Al(CH3)2Cl adsorbed on Al/Ni-terminated NiAl(110) precovered with 7.5 CH3 per nm², 0.94 nm² cell by rev-vdW-DF2 (remark: an adsorbed state may be short-lived; the layer has a lower arrangement that the search missed) → net charge of the adsorbed species by Bader analysis -0.03 e, Δφ on adsorption 0.30 eV, maximum harmonic vibrational wavenumber of the adsorbate 3015 cm⁻¹
CH3C(C)NC adsorbed on (110)-oriented, Al/Co-terminated CoAl after prior adsorption of 2.2 I atoms per nm², 0.91 nm² of surface per periodic cell by rev-vdW-DF2 → net charge of the adsorbed species by Bader analysis -1.66 e, Δφ on adsorption -0.19 eV, maximum harmonic vibrational wavenumber of the adsorbate 3035 cm⁻¹
surface-bound Ir(c-CCHCHCHCH) on Ir (100) by rev-vdW-DF2 (remark: an adsorbate's ring lies on the surface, and has nearly left its metal) → net charge of the adsorbed species by Bader analysis -0.24 e, change in work function due to adsorption of one adsorbate per 1.19 nm² -0.79 eV, maximum harmonic vibrational wavenumber of the adsorbate 3079 cm⁻¹
N2 on the rutile SnO2 (110) surface, bare, adsorbed as the whole molecule, 0.78 per square nanometre by r2SCAN+rVV10 → net charge of the adsorbed species by Bader partitioning 0.03 e, ΔE_vac on adsorption -0.26 eV
atomic Cl adsorbed on Ru(0001) precovered with 5.9 Cl per nm², 1.02 nm² cell by rev-vdW-DF2 → net charge of the adsorbed species by Bader analysis -0.43 e, Δφ on adsorption 0.25 eV, maximum harmonic vibrational wavenumber of the adsorbate 260 cm⁻¹
Mo(CO)6 adsorbed on bare hexagonal La2O3(0001), coverage 0.83 per nm², intact by r2SCAN+rVV10 (remark: a bond of the surface opens) → net charge of the adsorbed species by Bader partitioning -0.37 e, ΔE_vac on adsorption 0.93 eV
Hf(MeCp)2Me(OMe) adsorbed on bare W(110), adsorbed as the whole molecule, 0.67 per square nanometre by r2SCAN+rVV10 (remark: partly dissociated, with a bond stretched by over 18%) → net charge of the adsorbed species by Bader partitioning -1.02 e, ΔΦ -1.27 eV
CHOH adsorbed on Mo(110) with a precoverage of 4.5 N(CH3)2 nm⁻², 1.12 nm² of surface per periodic cell by rev-vdW-DF2 → net charge of the adsorbed species by Bader analysis -0.77 e, Δφ on adsorption 0.19 eV, maximum harmonic vibrational wavenumber of the adsorbate 3526 cm⁻¹
Mo(CO)6 on GaN(0001) terminated by a 3:1 mix of OH and H2O on the top Ga atoms, adsorbed as the whole molecule, 0.95 per square nanometre by r2SCAN+rVV10 (remark: the slab has an unscreened polarization field; the surface is metastable, as it has a lower form) → net charge of the adsorbed species by Bader partitioning -0.01 e, ΔE_vac on adsorption -0.05 eV
Hf(MeCp)(CH3) adsorbed on Si-terminated HfSi(210) (axes b < c < a) by rev-vdW-DF2 → net charge of the adsorbed species by Bader analysis 0.27 e, change in work function due to adsorption of one adsorbate per 1.07 nm² -0.84 eV, maximum harmonic vibrational wavenumber of the adsorbate 3139 cm⁻¹
SiH2I adsorbed on Ni/Si-terminated NiSi(111) precovered with 2.6 PF3 per nm², 1.16 nm² cell by rev-vdW-DF2 → net charge of the adsorbed species by Bader analysis 0.01 e, Δφ on adsorption -0.20 eV, maximum harmonic vibrational wavenumber of the adsorbate 2174 cm⁻¹
HCO* on Si/Ti-terminated Ti5Si3(0001) by rev-vdW-DF2 (remark: the program warned about an electronic state) → net charge of the adsorbed species by Bader analysis -1.67 e, change in work function due to adsorption of one adsorbate per 1.44 nm² -0.16 eV, maximum harmonic vibrational wavenumber of the adsorbate 3026 cm⁻¹
Al(C2H5) adsorbed on the Al/Cu-terminated (101) surface of θ-CuAl2 by rev-vdW-DF2 → net charge of the adsorbed species by Bader analysis 0.45 e, change in work function due to adsorption of one adsorbate per 1.41 nm² -0.13 eV, maximum harmonic vibrational wavenumber of the adsorbate 2983 cm⁻¹
CH2CC adsorbed on Hf/N-terminated HfN(100) by rev-vdW-DF2 → net charge of the adsorbed species by Bader analysis -1.20 e, change in work function due to adsorption of one adsorbate per 1.03 nm² 0.57 eV, maximum harmonic vibrational wavenumber of the adsorbate 3014 cm⁻¹
SiH2I adsorbed on Si-terminated tetragonal MoSi2(112) precovered with 4.0 PF3 per nm², 1.24 nm² of surface per periodic cell by rev-vdW-DF2 (remark: the surface itself rearranges; the layer rearranges into a lower form than its reference; an adsorbed state may be short-lived; the layer has a lower arrangement that the search missed; the search may have missed a lower arrangement of the layer) → net charge of the adsorbed species by Bader analysis 0.01 e, Δφ on adsorption 0.01 eV, maximum harmonic vibrational wavenumber of the adsorbate 2156 cm⁻¹
atomic H adsorbed on Rh(111) precovered with 5.0 I per nm², 1.01 nm² cell by rev-vdW-DF2 → net charge of the adsorbed species by Bader analysis -0.14 e, Δφ on adsorption 0.01 eV, maximum harmonic vibrational wavenumber of the adsorbate 1207 cm⁻¹
Sc(CH3NCH2)(N(CH3)2) adsorbed on Sc/Si-terminated ScSi(010) (axes c < a < b) by rev-vdW-DF2 → net charge of the adsorbed species by Bader analysis -0.65 e, change in work function due to adsorption of one adsorbate per 1.16 nm² -0.20 eV, maximum harmonic vibrational wavenumber of the adsorbate 2967 cm⁻¹
atom of hydrogen bound to the aluminum-terminated (100) face of RuAl already covered with 3.7 iodine atoms per square nanometer, 1.07 nm² of surface per periodic cell by rev-vdW-DF2 → net charge of the adsorbed species by Bader analysis -0.34 e, Δφ on adsorption -0.04 eV, maximum harmonic vibrational wavenumber of the adsorbate 1716 cm⁻¹
Ta(NMe2)5 adsorbed on bare β-Si3N4(0001), adsorbed as the whole molecule, 0.67 per square nanometre by r2SCAN+rVV10 (remark: the surface is metastable, as it has a lower form; at best metastable, as a reacted form is lower in r2SCAN+rVV10) → net charge of the adsorbed species by Bader partitioning -0.14 e, ΔE_vac on adsorption -1.87 eV
Al(CH3)2Cl on the Al-precovered (16.4 atoms nm⁻²), Al/Sc-terminated Al3Sc(111) surface, 1.16 nm² of surface per periodic cell by rev-vdW-DF2 (remark: the surface itself rearranges; an adsorbed state may be short-lived) → net charge of the adsorbed species by Bader analysis -0.28 e, Δφ on adsorption 0.24 eV, maximum harmonic vibrational wavenumber of the adsorbate 3009 cm⁻¹
AlH(CH3) on Al/Ir-terminated IrAl(110) with 2.9 preadsorbed PF3 per nm², 1.02 nm² of surface per periodic cell by rev-vdW-DF2 (remark: a bond is so stretched that an adsorbate may be little more than its pieces) → net charge of the adsorbed species by Bader analysis 1.14 e, Δφ on adsorption -0.33 eV, maximum harmonic vibrational wavenumber of the adsorbate 3027 cm⁻¹
Si-terminated TaSi2(10-12) with 11.8 Si per nm² preadsorbed plus adsorbed atomic Cl, 1.53 nm² of surface per periodic cell by rev-vdW-DF2 → net charge of the adsorbed species by Bader analysis -0.73 e, Δφ on adsorption 0.10 eV, maximum harmonic vibrational wavenumber of the adsorbate 331 cm⁻¹
NO adsorbed on bare monoclinic HfO2(001), coverage 0.95 per nm², intact by r2SCAN+rVV10 (remark: the surface is metastable, as it has a lower form; a bond of the surface opens) → net charge of the adsorbed species by Bader partitioning -0.64 e, ΔE_vac on adsorption 0.28 eV, unsigned net spin moment of the adsorbate by Hirshfeld population analysis 0.69 μB
RuCp2 adsorbed on bare anatase TiO2(001), coverage 0.78 per nm², intact by r2SCAN+rVV10 (remark: the real surface's reconstruction is left out; the surface is metastable, as it has a lower form; a bond of the surface opens) → net charge of the adsorbed species by Bader partitioning 0.12 e, ΔE_vac on adsorption -0.48 eV